Computed values

RPBE//r2SCAN+rVV10 predicts that the reaction Mg(THF)* + THF(g) → Mg(THF)2* at a top Mg atom (originally bonded to 5 F) on (110)-oriented MgF2 surface (periodic surface cell, 1.58 nm² in area) (remark: not checked against measurements; a state may be metastable) has a reaction energy of the ligand's uptake of 0.91 eV. HSE06-D3(BJ)//r2SCAN+rVV10 gives the reaction La(acnac)* + Cl* + Hacnac(g) → La(acnac)2* + HCl(g) (acnac = 4-iminopent-2-en-2-olate) at a top La atom (originally bonded to 8 Cl) on (10-10)-oriented LaCl3 surface (periodic surface cell, 1.96 nm² in area) (remark: not checked against measurements) a reaction energy of the ligand's uptake of 0.04 eV. ωB97M-V//r2SCAN+rVV10 predicts that the reaction Hf* + F* + SiH4(g) → HfH* + SiH3F(g) at a top Hf atom (originally bonded to 6 F) on amorphous HfOF2 (1.39 nm² cell) (remark: not checked against measurements; one site of one small amorphous model) has a reaction energy of the ligand's uptake of 1.06 eV. ωB97M-V//r2SCAN+rVV10 gives the reaction Al* + F* + NH3(g) → Al(NH2)* + HF(g) at a top Al atom (originally bonded to 6 F) on α-AlF3(01-12) at its sixfold site (1.92 nm² cell) (remark: not checked against measurements) a reaction energy of the ligand's uptake of 0.44 eV. RPBE//r2SCAN+rVV10 gives the reaction Sc(NH2)2* + F* + NH3(g) → Sc(NH2)3* + HF(g) at a top Sc atom (originally bonded to 5 F) on ScF3(100) at its fivefold site (1.62 nm² cell) (remark: not checked against measurements; a state may be metastable; includes a rearrangement of the surface) a reaction energy of the ligand's uptake of 1.72 eV. HSE06-D3(BJ)//r2SCAN+rVV10 predicts that the reaction Hf* + F* + Zn(C2H5)2(g) → Hf(C2H5)* + ZnF(C2H5)(g) at a top Hf atom (originally bonded to 6 F; already out on the surface, 6.3 Å from its lattice site) on HfO2(-111) (monoclinic, fluorinated surface, 18.3 F/nm²) (rebuilt surface, 1.31 nm² simulation cell) (remark: not checked against measurements; the surface has many rebuilt forms, and lower ones may exist; the surface is metastable, as it has a lower form) has a reaction energy of the ligand's uptake of 1.03 eV. HSE06-D3(BJ)//r2SCAN+rVV10 predicts that the reaction Al* + PEt3(g) → Al(PEt3)* at a top Al atom (originally bonded to 3 F and 3 O) on fluorinated α-Al2O3(0001), with 10.2 F per nm² (in a rebuilt form of the surface, 1.37 nm² cell) (remark: not checked against measurements; the surface has many rebuilt forms, and lower ones may exist) has a reaction energy of the ligand's uptake of -2.44 eV. RPBE//r2SCAN+rVV10 predicts that the reaction Ga(CO)* + CO(g) → Ga(CO)2* at a top Ga atom (originally bonded to 5 F) on GaF3(01-12) at its fivefold site (2.01 nm² cell) (remark: not checked against measurements; a state may be metastable) has a reaction energy of the ligand's uptake of 1.11 eV. r2SCAN+rVV10 gives the reaction Mn* + PF3(g) → Mn(PF3)* at a top Mn atom (originally bonded to 5 Cl) on (10-14)-oriented MnCl2 surface (periodic surface cell, 1.58 nm² in area) (remark: not checked against measurements) a reaction energy of the ligand's uptake of -0.47 eV. ωB97M-V//r2SCAN+rVV10 gives the reaction Zn(OH)* + F* + H2O(g) → Zn(OH)2* + HF(g) at a top Zn atom (originally bonded to 5 F) on (110)-oriented ZnF2 surface (periodic surface cell, 1.65 nm² in area) (remark: not checked against measurements) a reaction energy of the ligand's uptake of 0.15 eV. rev-vdW-DF2//r2SCAN+rVV10 gives the reaction Ga* + Cl* + Htfac(g) → Ga(tfac)* + HCl(g) (tfac = trifluoroacetylacetonate) at a top Ga atom (originally bonded to 3 N and 2 Cl) on GaN(0001) with 0.75 ML Cl (relative to top-layer Ga) (periodic surface cell, 1.05 nm² in area) (remark: not checked against measurements; the polar slab has an unscreened field) a reaction energy of the ligand's uptake of 0.36 eV. RPBE//r2SCAN+rVV10 gives the reaction Hf(Me2amd)2* + F* + H(Me2amd)(g) → Hf(Me2amd)3* + HF(g) (Me2amd = N,N'-dimethylacetamidinate) at the added Hf atom (originally bonded to 6 F) on HfF4(100) with a single extra HfF4 formula unit (periodic surface cell, 1.52 nm² in area) (remark: not checked against measurements; a state may be metastable) a reaction energy of the ligand's uptake of 1.13 eV.